First-principles data

crystal & symmetry & theory & result \\
\hline
Ag2CaO4 & I4_1/a & DFT-r2SCAN & effective hole mass parallel to the ab plane 3.7 mₑ; m*h,∥c 7.7 mₑ \\
CoNiSnZn & F-43m & DFT-r2SCAN & 3d orbital population per Co atom (occupied states) 8.0; occupied Co 3d band centre relative to EF -2.22 eV; 3d orbital population per Ni atom (occupied states) 9.0; occupied Ni 3d band centre relative to EF -2.16 eV; 3d orbital population per Zn atom (occupied states) 10; occupied Zn 3d band centre relative to EF -7.75 eV \\
Zr3CP & Cmcm & DFT-r2SCAN & ratio of absorption cross-section to particle volume for a small sphere suspended in water at wavelengths of 400 to 700 nm 16 μm²/μm³; ratio of absorption cross-section to particle volume for a small sphere suspended in water at wavelengths of 700 to 1350 nm 5.1 μm²/μm³ \\
SrZrO3 & C2/m & DFT-r2SCAN & hole effective mass at 6 degrees from the crystallographic c direction 2.3 mₑ; effective mass of holes at 6° to the bc-plane normal 7.4 mₑ; hole effective mass along the b axis 9.1 mₑ \\
FrFeVF6 & Imma & r²SCAN+U & electric field gradient (EFG) Vzz at francium nuclei 1.34 ×10²¹ V/m²; Fr quadrupolar asymmetry parameter ηQ 0.82; electric field gradient (EFG) Vzz at iron nuclei 17.0 ×10²¹ V/m²; Fe quadrupolar asymmetry parameter ηQ 0.18; electric field gradient (EFG) Vzz at vanadium nuclei -8.41 ×10²¹ V/m²; V quadrupolar asymmetry parameter ηQ 0.09 \\
GaCrVO6 & P42nm & DFT-HSE06 & calculated VBM–CBM gap 1.5 eV \\
GaI6In5 & C2/m & r²SCAN+rVV10 & formation energy -0.4 eV atom⁻¹ \\
Bi3Ga3La10 & P-62m & DFT-r2SCAN & imaginary part of the dielectric constant due to interband transitions at 3 eV 9.7; imaginary part of the dielectric constant due to interband transitions at 5 eV 7.8 \\
K2AuAsS4 & P21/m & r²SCAN+rVV10 & mean atoms-in-molecules (AIM) basin volume for K 21.3 Å3; mean atoms-in-molecules (AIM) basin volume for Au 28.9 Å3; mean atoms-in-molecules (AIM) basin volume for As 14.1 Å3; mean atoms-in-molecules (AIM) basin volume for S 30.9 Å3 \\
K4O12SrU3 & Im-3m & r²SCAN shifted to the HSE06 gap + SOC & threshold energy for direct absorption of 10 per micrometer 4.29 eV; absorption coefficient at 589 nm from direct transitions 0.00 per μm; theoretical maximum power conversion efficiency of a 0.5 μm thick solar cell from direct absorption 0.9 % \\
C19H14NP & P-1 & r²SCAN+rVV10 shifted to the HSE06 gap & refractive index n (λ → ∞) 1.86; high-frequency relative permittivity 3.45; 589 nm refractive index 1.92; optical anisotropy Δn in the long-wavelength limit 0.186; Δn at 589 nm 0.215; constringence 18 \\
YNiRh2 & R-3m & DFT-r2SCAN & cell volume per atom 16 Å3/atom \\
C13H12F3NO2 & P2_1 & r²SCAN+rVV10 & cell volume per atom 9 Å3/atom \\
AuBa8PdPt2 & P2/m & DFT-r2SCAN & stiffness matrix element C11 27.9 GPa; stiffness matrix element C12 14.3 GPa; stiffness matrix element C13 19.1 GPa; stiffness matrix element C22 35.9 GPa; stiffness matrix element C23 18.0 GPa; stiffness matrix element C33 28.5 GPa \\
C18H12Cl4 & P21/c & r²SCAN+rVV10 & NN C–H separation 1.08 Å; NN C–C separation 1.36 Å; NN C–Cl separation 1.73 Å \\
Gd3N2S & P-3m1 & DFT-r2SCAN & mean atoms-in-molecules (AIM) basin volume for Gd 16.0 Å3; mean atoms-in-molecules (AIM) basin volume for N 16.0 Å3; mean atoms-in-molecules (AIM) basin volume for S 24.2 Å3 \\